Calculated properties

Within DFT (r2SCAN), cubic Co7Sc4Ge6 (No. 229) is found to have a formation energy of -0.54 eV per atom.